We ran r2SCAN+rVV10 on GaN (wurtzite), Sc content 25% of cation sites ((0001) film, +2% biaxial strain, one Ga36Sc12N48 SQS) and found that its effective coordination number of Ga is 4.0, its mean bond length at Ga sites is 1.971 Å, its effective coordination number of Sc is 4.0, its mean bond length at Sc sites is 2.095 Å, its effective coordination number of N is 3.9 and its mean bond length at N sites is 1.995 Å.

We ran scalar-relativistic MP2 on an isolated neutral C–Ne atom pair (lowest-energy state found, zero impact parameter, as a function of c.m. collision energy) (remark: not checked against measurements) and found that its minimum approach distance at an energy of 1000 eV is 0.2438 Å and its minimum approach distance at an energy of 3000 eV is 0.1331 Å.

When the reaction NH3 + SiF(OH)3 → HF + Si(OH)3(NH2) in aqueous solution (1 M undissociated species in pure water, implicit solvent only) is calculated with DLPNO-CCSD(T)/CBS//B3LYP-D4 plus ωB97M-V/SMD solvation (remark: checked against only a few measurements; the continuum hydrates HF too weakly), the reaction free energy at 25 °C is 80.0 kJ/mol.

We ran DFT (LDA) on AlN (wurtzite), Ca content 16.7% and Zr content 16.7% of cation sites ((0001) thin film under -3% biaxial strain, one quasirandom Al32Ca8Zr8N48 supercell, monodomain state) (remark: not checked against measurements) and found that its elastic modulus C11 is 272 GPa, its elastic modulus C12 is 143 GPa, its elastic modulus C13 is 131 GPa, its elastic modulus C33 is 277 GPa and its elastic modulus C44 is 55 GPa.

When dissociative electron attachment to gas-phase MoSF4 yielding MoF4⁻ + S is calculated with B2GP-PLYP-D3(BJ)//ωB97X-D3(BJ) (remark: not checked against measurements), the thermochemical reaction threshold ΔE(0 K) is 1.71 eV.

We ran RPBE on r2SCAN geometries on dissolved Ta in tetragonal dititanium nitride (Ti2N) in P42/mnm, tetragonal (Δμ_i ≤ 0 and vacancy E_f ≥ 0 as the only bounds on the rich limits, no limits from other compounds) (remark: not checked against measurements) and found that its activation energy for interstitial diffusion at equilibrium under Ti-rich conditions, referenced to the most stable site is 6.41 eV and its activation energy for interstitial diffusion at equilibrium under N-rich conditions, referenced to the most stable site is 8.19 eV.

When gaseous InF2⁻ (singlet, anion of: indium difluoride) is calculated with ωB97X-D3(BJ), the zero-point vibrational energy is 0.062 eV.

When a substitutional vanadium dopant in diamond cubic elemental silicon (net charge: -1, unpaired electrons: 2, free-carrier scattering omitted) is calculated with HSE06 (partly with r2SCAN force constants) + T-matrix and Boltzmann transport (remark: the same calculation in r2SCAN missed its lab check on dopants that give free carriers; leaves out scattering by the defect's spin or reorientation; from a small supercell, whose images affect the defect strongly), the defect concentration giving Δκ_L/κ_L,0 = −10% at 300 K is 4.7e+18 per cm³ and the defect concentration giving Δκ_L/κ_L,0 = −50% at 300 K is 1e+20 per cm³.

When the Ni vacancy on Al/Ni-terminated D513 Ni2Al3(11-20) (unreconstructed surface) is calculated with RPBE (remark: the same calculation in r2SCAN missed its lab check on pure metals' adatoms; a lower path may exist; this ideal face wouldn't be stable in equilibrium), the activation energy for migration along [001] is 1.75 eV and the E_a of diffusion ∥ [001], formation energy included, stoichiometric crystal at 300 °C is 2.03 eV.

We ran BEEF-vdW on rescaled rev-vdW-DF2 geometries on Al/Rh-terminated RhAl(110) with one outermost Al atom replaced by C (C moves off-site on relaxation) (remark: the same calculation in rev-vdW-DF2 missed its lab check on pure metals) and found that its substitutional incorporation energy (C supplied by gaseous CH4 minus 2 H2, displaced Al going to crystalline Al) is 5.35 eV and its E_segr from a like site at 4.3 Å depth to this site (negative if exothermic) is -1.11 eV.

We ran r2SCAN-D4//ωB97X-D3(BJ) on gas-phase dissociative electron capture by Pd(allyl) producing allyl⁻ and a free Pd atom (remark: not checked against measurements) and found that its thermochemical reaction threshold ΔE(0 K) is 1.64 eV.

We ran r2SCAN+rVV10 on Pt grown pseudomorphically on V(100) (2-layer film) (remark: the slab's magnetism may be an artefact) and found that its work function is 5.67 eV, its minimum interatomic distance between the first monolayer and substrate V is 2.52 Å, its Bader atomic charge averaged over the first layer is -0.73 e, its absolute value of the Hirshfeld-projected spin moment per atom, top layer is 0.00 μB and its top-layer d-band center, ε_d − E_F is -1.73 eV.